Crystal & Symmetry & experiment & Method & Result \\
\hline
orthorhombic FeAlSe$_3$ & Cmc2$_1$, No. 36 & - & GGA-PBEsol & crystal density 5.735 g cm⁻³; average nearest-neighbor distance ⟨d$_{NN}$⟩ 2.388 Å; a 3.683 Å; lattice parameter b 16.47 Å; lattice constant c 6.107 Å; average distance from the Al site to its 7 nearest neighbors 2.723 Å \\
tetragonal CoIrAl$_2$ & I4/mmm, No. 139 & - & r²SCAN & crystal density 10.14 g cm⁻³; average nearest-neighbor distance ⟨d$_{NN}$⟩ 2.526 Å; a 4.126 Å; lattice constant c 11.73 Å; average distance from the Ir site to its 8 nearest neighbors 2.531 Å \\
Co3AgAu2Sb6 & R-3 & - & r²SCAN & crystal density 9.820 g cm⁻³; average nearest-neighbor distance ⟨d$_{NN}$⟩ 2.628 Å; a 7.108 Å; lattice constant c 16.34 Å; average distance from the Au site to its 8 nearest neighbors 2.844 Å \\
orthorhombic Ti$_3$B$_2$O & Immm, No. 71 & - & r²SCAN & crystal density 4.665 g cm⁻³; average nearest-neighbor distance ⟨d$_{NN}$⟩ 2.196 Å \\
tetragonal CaCoNiGe$_2$ & P4$_2$/mmc, No. 131 & - & r²SCAN & crystal density 6.161 g cm⁻³; average nearest-neighbor distance ⟨d$_{NN}$⟩ 2.498 Å; a 4.026 Å; lattice constant c 10.07 Å; average distance from the Ge site to its 5 nearest neighbors 2.402 Å \\
tetragonal BaTiO$_3$ & - & density = 6.02 g/cm³ (tetragonal, calculated from crystal structure), a = 3.992 Å (perovskite) & r²SCAN & crystal density 5.967 g cm⁻³; average nearest-neighbor distance ⟨d$_{NN}$⟩ 2.085 Å; a 3.972 Å; lattice constant c 4.113 Å; shortest Ti–X distance (X any atom) 1.821 Å \\
monoclinic Ru$_2$As$_3$Bi & Pm, No. 6 & - & r²SCAN & crystal density 9.422 g cm⁻³; average nearest-neighbor distance ⟨d$_{NN}$⟩ 2.488 Å; a 5.634 Å; lattice parameter b 3.102 Å; lattice constant c 6.417 Å; conventional-cell β 92.18 deg \\
triclinic ZnWO$_4$ & P1, No. 1 & ZnWO4 (sanmartinite (wolframite type), P2/c): density = 7.872 g/cm³ (298 K, X-ray density, X-ray diffraction) & HSE & crystal density 7.322 g cm⁻³; average nearest-neighbor distance ⟨d$_{NN}$⟩ 1.834 Å; a 6.804 Å; lattice parameter b 6.927 Å; lattice constant c 7.618 Å \\
hexagonal TaSnS$_4$ & P$\bar{6}$m2, No. 187 & - & r²SCAN+D3(BJ) & crystal density 5.652 g cm⁻³; average nearest-neighbor distance ⟨d$_{NN}$⟩ 2.530 Å; a 3.442 Å; lattice constant c 12.26 Å; average distance from the Sn site to its 6 nearest neighbors 2.561 Å \\
hexagonal NaPbSb & P6$_3$mc, No. 186 & - & r²SCAN & crystal density 6.000 g cm⁻³; average nearest-neighbor distance ⟨d$_{NN}$⟩ 3.075 Å; a 4.581 Å; lattice constant c 10.72 Å; average distance from the Pb site to its 3 nearest neighbors 3.028 Å \\
VCrMo₂C₂N₂ & P3̄m1, trigonal & - & r²SCAN & crystal density 7.688 g cm⁻³; average nearest-neighbor distance ⟨d$_{NN}$⟩ 2.091 Å; a 2.806 Å; lattice constant c 21.98 Å; average distance from the V site to its 6 nearest neighbors 2.091 Å \\
orthorhombic Li$_4$FeAs$_2$ & Immm, No. 71 & - & GGA-PBEsol & crystal density 2.483 g cm⁻³; average nearest-neighbor distance ⟨d$_{NN}$⟩ 2.429 Å; a 4.081 Å; lattice parameter b 6.951 Å; lattice constant c 11.01 Å; d$_{avg}$ (As site to first-shell neighbours) 2.252 Å \\